Simulation summary

At the r2SCAN ΔSCF on r2SCAN+rVV10 geometries level, a surface Cu atom (bonded to 9 Cu, and to Ge of the adsorbate; 0.1 Å below the adsorbate-free surface's top heavy atom) beside intact adsorbed GeF4 on clean (111) surface of copper (surface coverage 1.14 nm⁻²) (remark: its lab check passed, but had no case like this; at best metastable, as a reacted form is lower) shows a Cu 2p3/2 core-electron binding energy (CEBE) from E_F on a scale anchored to one measured line of 932.98 eV, a Cu 2p3/2 core-level shift with respect to the substrate line of 0.18 eV, an initial-state part of BE(Cu 2p3/2) − BE(substrate Cu 2p3/2) of 0.25 eV and a core-hole screening contribution to the Cu 2p3/2 BE shift relative to the substrate signal of -0.07 eV.